compound & space group & system & theory & remark & result \\
\hline
Ru & P63/mmc & free-standing 3.05 nm thick (10-10) film, 26 atomic layers, both faces Ru-terminated and cut 0.78 Å above the next layer, 300 K, current along [1-210], by projection on atomic spheres & DFT (r2SCAN) & magnetic here, unlike the bulk, perhaps spuriously; functionals differ widely on its moments & fraction of the ballistic conductance carried by layer 13 from the top 3.4 %; fraction of the ballistic conductance carried by layer 14 from the top 3.4 %; fraction of the ballistic conductance carried by layer 15 from the top 3.6 %; fraction of the ballistic conductance carried by layer 16 from the top 3.7 %; fraction of the ballistic conductance carried by layer 17 from the top 3.5 %; fraction of the ballistic conductance carried by layer 18 from the top 3.5 % \\
an interstitial O2 molecule in amorphous InGaZnO4 of low density (4.75 g/cm³) & - & charge -2, as a peroxide ion, with O bonded to Zn at 1.98 Å, In at 2.26 Å, and O bonded to Ga at 2.08 Å, In at 2.35 Å & DFT (r2SCAN) & a learned potential made the glass & r(O–O) 1.492 Å; highest harmonic wavenumber of the defect with the host atoms frozen 844 cm-1; mean q$_{Bader}$ of that O -0.70 e \\
AlN(0001), with NH2 on three in four of the top Al atoms and NH3 on the rest & - & reaction N-H* + Hf(MeCp)2Me(OMe) → N-Hf(MeCp)2(OMe)* + CH4 (Hf(MeCp)2Me(OMe) = methoxo(methyl)bis(methylcyclopentadienyl)hafnium), 1.00 nm² cell, gas at 10 Pa & transition-state theory on HSE06-D3(BJ)//r2SCAN+rVV10 & not checked against measurements; the polar slab has an unscreened field & activation energy from the local Arrhenius slope for gaseous product desorption at 250 °C 0.15 eV; log10 k in s⁻¹ for the product desorption step at 250 °C 11.9 \\
Cu-Al compound CuAl$_2$ & I4/mcm & unsupported nanowire of diameter 1.48 nm with its axis along [100], made, 72 atoms per unit cell, composition Al$_{48}$Cu$_{24}$ & RPBE on rescaled r2SCAN geometries & not checked against measurements; partly reconstructed from the ideal cut & E − E$_{bulk}$ per atom at 0 K 0.294 eV per atom; effective surface energy γ$_{eff}$ at 0 K (excess energy per nominal area) 1.17 J m⁻² \\
Al(CH$_3$CH(CH$_2$)CH$_3$)F$_2$ adsorbed at the Al/Co-terminated (110) face of CoAl & - & - & r2SCAN+rVV10//rev-vdW-DF2 & the same calculation in rev-vdW-DF2 missed its lab check; the slab's lower magnetic state isn't used & surface binding energy of the adsorbate, E$_b$ (negative if bound) -2.06 eV; formation energy referenced to solid Al and gas-phase CH$_4$, HF and H$_2$ -1.90 eV \\
D022 Al$_3$Nb & I4/mmm & tetragonal D0_22-ordered, space group I4/mmm (No. 139) & LAK & not checked against measurements & product of bulk resistivity and electron mean free path for current along a, with constant mean free path 94.7 ×10⁻¹⁶ Ω m²; ρ₀λ product along c (constant mean free path approximation) 60.3 ×10⁻¹⁶ Ω m²; ρλ averaged over directions at constant λ 79.6 ×10⁻¹⁶ Ω m² \\
ruthenium silicide (RuSi) & Pm-3m & randomly located ruthenium vacancy defects (V_Ru), c = 2.8/100 per lattice site, or 6% relative to Ru sites only, static ions, directional average & r2SCAN + Kubo-Greenwood on PBEsol geometries & not checked against measurements; over 15% unsure, as the sampled cells differ; the extrapolation to zero broadening is over 20% unsure & residual resistivity ρ$_0$ 16.0 uOhm cm; residual resistivity per unit defect concentration 5.7 μΩ cm per % of sites \\
polar orthorhombic (Pca21) ZrO2 with C on 6.25% of the cation sites & - & stress-free, one quasi-random Zr30C2O64 cell & DFT (PBEsol) & not checked against measurements & unit-cell parameter a 5.251 Å; cell length b 5.063 Å; unit-cell parameter c 5.071 Å \\
clean NiAl(110) & - & As atom (bonded to 3 H, and to Ni of the surface) of intact adsorbed AsH3, at a coverage of 1.08/nm² & PBEsol ΔSCF on r2SCAN+rVV10 geometries & its lab check passed, but had no case like this; its calibration, in a metal, may not carry over; at best metastable, as a reacted form is lower & arsenic 3d5/2 electron binding energy below the Fermi level after calibration against a single experimental peak 42.55 eV \\
Ba-Pb compound BaPb & Cmcm & after r2SCAN structural relaxation, unit cell with c < a < b & r2SCAN with spin–orbit coupling + Boltzmann transport with a constant mean free path & the same calculation in r2SCAN missed its lab check; so anisotropic that a polycrystal's value can lie far from the mean & 295 K Hall concentration (unsigned, from the mean Hall coefficient) 0.241 ×10²² cm⁻³; Hall mobility μ$_H$ at 295 K per nanometer of mean free path 4.12 cm²/(V s) \\
β-Si$_3$N$_4$(0001) with a mixed termination of Si-H at 6.0 nm⁻² and NH at 6.0 nm⁻² & - & reaction Si-H* + SiMe3(NMe2) → Si-SiMe3* + HNMe2 (SiMe3(NMe2) = (dimethylamino)trimethylsilane), 1.50 nm² supercell, gas pressure 10 Pa & transition-state theory on rev-vdW-DF2//r2SCAN+rVV10 & this method missed its lab check on sticking probabilities; with estimated vibrations & log10 of the net rate per site in s⁻¹ at 150 °C, ignoring competing reactions -26.9; log10 of the net rate per site in s⁻¹ at 250 °C, ignoring competing reactions -22.7; log10 of the net rate per site in s⁻¹ at 350 °C, ignoring competing reactions -19.8; log10 of the net rate per site in s⁻¹ at 450 °C, ignoring competing reactions -17.7 \\
OH-terminated α-Al$_2$O$_3$(0001) with 15.3 bridging OH nm⁻² & - & band of the bend of CH bonded to two C (mixed with the skeletal bend at CH bonded to two C and Hf; the 4th highest in wavenumber of 7 such; one mode per cell) at the reacting site after the step O-H* + Hf(MeCp)2Me(OMe) → O-Hf(MeCp)2(OMe)* + CH4, cell area 1.4 nm² & DFT (PBEsol) & not checked against measurements; the product may have lower forms & per-cell infrared absorption intensity for light polarized normal to the surface 0.0 km/mol \\